Calculations on RuCl(CO)₂* → Ru(CO)₂* + Cl* on Ru/Si-terminated RuSi(110) with the CsCl structure with rev-vdW-DF2 (remark: this method puts whole depositions too far uphill) yield a ΔEr (each adsorbed species calculated separately) of 0.32 eV.